LiScGe in P-62m by r2SCAN meta-GGA → formation energy -0.74 eV per atom
Ti2AgAu in Pmma by r2SCAN meta-GGA → colour CIELAB (L*) 82, colour CIELAB (a*) -2, colour CIELAB (b*) 13, colour CIELAB (C*) 13
Mo2BC in Cmcm by r2SCAN meta-GGA → mean Bader basin volume (Mo) 11.8 Å³, mean Bader basin volume (B) 8.1 Å³, mean Bader basin volume (C) 9.6 Å³
Tl2CaCeSe4 in P2/m by r2SCAN + SOC → valence spin splitting 0.00 meV, valence spin splitting coefficient α 0.00 eV Å, conduction spin splitting 0.00 meV, conduction spin splitting coefficient α 0.00 eV Å